* zinc-blende GaAs (space group F-43m), S on As's site next to interstitial H, charge 0, atom: S with 3 Ga at 2.39 Å, part of the defect: r²SCAN ΔSCF (remark: such values missed their lab check, which had only other elements; one k-point can split like atoms by about 0.3 eV) S 2p BE shift referenced to the sulfur-on-arsenic defect with charge +1 -0.72 eV, initial-state term of ΔEB(S 2p) (reference: S on the As site, defect charge +1) -0.85 eV, final-state contribution to the S 2p core-level shift relative to S on the As site in charge state +1 0.13 eV